Calculated properties

We ran PET-OMat-S (machine-learned potential) on the (111) face of Cu3Au-type TiPt3 (13.5-Å-thick slab) and found that its specific surface energy is 1.6 J/m^2.

When the (100) face of IrCoGeSi [#4] (4.7-Å-thick slab) is calculated with revPBE (remark: doubtful: it includes the strain energy of another functional's geometry), the specific surface energy is 1.2 J/m^2.